| crystal | symmetry | system | functional | remark | result | measured |
|---|---|---|---|---|---|---|
| Mg2WRh3 | P4/mmm | - | WC | - | cell volume per atom 14.8 Å^3/atom | - |
| ordered Sn0.125Ge0.75Si0.125 | P3m1 | at 1.5 gigapascals | GFN1-xTB (tight binding) | without LO-TO splitting | highest-frequency Γ mode without LO–TO splitting 324 cm⁻¹ | - |
| LaPtSb | P6_3mc | - | hybrid DFT (HSE06) | - | near-Fermi-level density of states (DOS, window half-width ≈ 0.2 eV) 0.182 states/eV per atom | - |
| NbMo4 | R-3m | - | DFT (LDA) | - | near-Fermi-level density of states (DOS, window half-width ≈ 0.2 eV) 0.521 states/eV per atom | - |
| Sc6CuAuIn4 | I4/mmm | (001) plane strained biaxially by +3%, remaining dimensions unchanged | DFT (r2SCAN) | - | nearest-neighbor distance averaged over all atoms 3.036 angstrom; distance from scandium to the closest atom in its first coordination shell 2.918 angstrom; maximum distance from Sc to its first-shell neighbors 3.436 angstrom | - |
| BaCdO2 | P3_121 | - | r²SCAN+rVV10 | - | ΔHf -2.03 eV per atom | - |
| Li3VTe4 | P-43m | - | DFT (r2SCAN) | - | theoretical lowest direct bandgap 1.344 eV | - |
| potassium azide | R-3m | - | DFT (LDA) | - | hole effective mass (harmonic mean over directions) 2.210 m_0; elastic constant C11 26.52 GPa; elastic constant C12 15.36 GPa; elastic constant C13 24.23 GPa; elastic constant C33 67.65 GPa | - |
| ordered Ga0.2Al0.8P | I-4 | - | r²SCAN+D3(BJ) | doubtful | electron band mass 0.33 m_0 | - |
| Pd4Sn | Cmmm | - | DFT-PBEsol | - | ΔHf -0.27 eV per atom | - |
| SrClBr | R-3m | - | SevenNet-0 (machine-learned potential) | - | cell volume per atom 32.1 Å^3/atom | - |
| MgNiTh2N4 | Pmm2 | strained +4.5% in shear between [001] and [100] | PET-MAD-S 1.6 (machine-learned potential) | without LO-TO splitting | highest-frequency Γ mode without LO–TO splitting 603 cm⁻¹ | - |
| La2AsTe | R3m | - | DFT (r2SCAN) | - | ΔHf -1.84 eV per atom | - |
| HfZrMoN3 | P-6m2 | - | DFT (r2SCAN) | doubtful | ρab (phonon-limited, 300 K) 164.9 uOhm cm; phonon-induced electrical resistivity in the c direction at 300 K 239.5 uOhm cm; electron-phonon coupling strength λ 1.793; electronic mean free path ℓ at 300 K 1.094 nm | - |
| Zr2AlN | C2/m | - | DFT (r2SCAN) | - | cell volume per atom 16.4 Å^3/atom | - |
| wurtzite beryllium oxide | P6_3mc | +1% uniaxial deformation along [1-100] | DFT (r2SCAN) | - | E_strain 0.888 meV/atom; longitudinal stress in uniaxial tension (+) or compression (−) 4.147 GPa | - |
| magnesium titanate | C2/m | - | DFT-PBEsol | - | directionally averaged long-wavelength refractive index 1.990 | MgTiO3 (geikielite (hexagonal), R-3): refractive index 2.19 (mean index) |
| ordered Mg0.5Zn0.5O | P4/nmm | (001) biaxial strain, ε = -2% | DFT-PBEsol | - | cell volume per atom 9.3 Å^3/atom | - |
| HgCd2S2Se | Imm2 | - | MS-PBEl | - | theoretical VBM–CBM gap 0.50 eV | - |
| Co2Sn2Si | P-3m1 | - | DFT (r2SCAN) | - | theoretical density 7.352 g/cc; nearest-neighbor distance averaged over all atoms 2.442 angstrom; a 3.848 angstrom; ⟨d⟩ from the Sn site to its 11 NNs 3.079 angstrom | - |
| Fr2Na3BrCl4 | Cm | - | DD-r²SCANH | - | theoretical VBM–CBM gap 7.57 eV | - |
| Hf3VN4 | P-6m2 | - | PBEsol+DMFT | - | largest paramagnetic-state d-shell local moment at long times 0.612 μB; maximum short-time (τ = 0) d-shell moment 1.821 μB; quasi-particle mass in units of the bare band mass 1.364 | - |
| V3Fe | Pm-3n | (001) plane strained biaxially by -2.25%, remaining dimensions unchanged | DFT-PBEsol | - | near-Fermi-level density of states (DOS, window half-width ≈ 0.2 eV) 0.758 states/eV per atom; E_strain 23.17 meV/atom; average in-plane stress (σxx + σyy)/2 (tensile > 0) -14.48 GPa | - |
| Co3GeAl2 | P4/mmm | - | MACE-MPA-0 (machine-learned potential) | - | ΔHf -0.44 eV per atom | - |